Computed values

SrPd2In (space group R-3m) by DFT-PBEsol → density of states within about 0.2 eV of the Fermi energy 0.489 states/eV per atom, polycrystalline shear modulus in the Voigt-Reuss-Hill approximation 26.48 GPa, VRH Young's modulus 68.37 GPa, C11 133.3 GPa, C12 63.21 GPa, C13 22.07 GPa
Th-Ni-Al compound ThNiAl (space group P-62m), (10-10) facet, 6.0 Å film by DFT (r2SCAN) → density of states within about 0.2 eV of the Fermi energy 0.767 states/eV per atom
Mn3Ga4 (space group R-3m), (0001) surface, 6.5 Å film by HISS → density of states within about 0.2 eV of the Fermi energy 0.256 states/eV per atom, spin polarization near the Fermi level -9.05 %, highest spin moment of any atom 4.071 μ_B
La-Ag-Ga-Al compound LaAgGa2Al (space group I-4m2) by hybrid DFT (HSE06) → density of states within about 0.2 eV of the Fermi energy 0.200 states/eV per atom